DFT results

YGaSc3InN6 (Cm, monoclinic) by DFT (PBEsol) → mh* (harmonic average over directions) 0.599 m₀, formation energy referenced to the Cm phases of Y2Sc3InN6 and Ga2Sc3InN6 8.021 meV per atom
rock-salt NaBr (Fm-3m), Te substituting for Br, 1 in 16 by AM05 (remark: doubtful: it includes the strain energy of another functional's geometry) → ΔE_sub 3.43 eV
ZrTi5N6 (C2/m, monoclinic) by WC → density of states N(E) averaged over approximately EF ± 0.4 eV 0.398 states/eV per atom
LiAu3 (Pm-3m), (111) surface, 4.6 Å film by DFT (PBE) (remark: doubtful) → density of states N(E) averaged over approximately EF ± 0.2 eV 0.202 states/eV per atom
SbPO4 (010) (P21/m, monoclinic), slab thickness = 10.9 Å by DFT (PBEsol) → ionization potential (IP) 6.84 eV
BaSrF4 (R-3m, rhombohedral) by HSE06@PBE → calculated E_gap 8.57 eV
RuCoGaAl (P4mm) by DFT (PBE) → lowest optical phonon frequency at Γ (imaginary shown as negative) 155.3 cm-1
Pt3SSe5 (P3m1, trigonal) by DFT-LDA → density of states N(E) averaged over approximately EF ± 0.4 eV 0.253 states/eV per atom
Rh3Te4 (001) (C2/m, monoclinic), slab thickness = 5.9 Å by DFT (PBEsol) → mean distance to the closest neighbouring atom 2.596 angstrom, slab thickness d between the centres of the outermost atoms 5.225 angstrom, minimum interatomic distance 2.586 angstrom
La2YScO6 (Amm2, orthorhombic), neutral scandium self-interstitial (Sc_{i}), 30 atoms per supercell by DFT (PBE) → highest spin moment of any atom 0.504 μ_B
VW2NbS8 (P3m1), neutral S vacancy (site 1 of 8), 36-atom cell by PBE+D3(BJ) → density of states N(E) averaged over approximately EF ± 0.4 eV 0.329 states/eV per atom, spin polarization around the Fermi energy -13.18 %, total spin moment per cell 2.595 μ_B, highest spin moment of any atom 0.785 μ_B
NaBeAs (P63/mmc), (11-20) surface, 9.6 Å film by r2SCAN meta-GGA → EA 2.82 eV
rock-salt HfN (Fm-3m), (001) surface, 6.7 Å film by DFT (PBEsol) → surface energy 1.70 J/m2
Al3PAs2 (P3m1) by DFT (PBE) → mean atomic volume 22.6 Å^3/atom
W3S5Te (Cm), sheet, 2 layers by PBE+D3(BJ) → mh* (harmonic average over directions) 1.469 m₀
MgZnO2 (11-20) (P3m1, trigonal), slab thickness = 4.9 Å by DFT (PBE) → ionization potential (IP) 5.59 eV